Simulation summary

hydroxylated α-Al2O3(0001), with 15.3 bridging OH per nm², then modified (OH replaced by Cl: 0.7 per nm²), recoil ejection of Cl from the surface, kick along the outward normal to the Cl atom, which has 1 Cl-Al bond to the surface and is outermost, 1.37 nm² cell at 0 K / r2SCAN molecular dynamics (remark: not checked against measurements) / residual outward E_k of escaped Cl (est., E_recoil = 6.708 eV): 0.46 eV / residual outward E_k of escaped Cl (est., E_recoil = 7.72 eV): 1.48 eV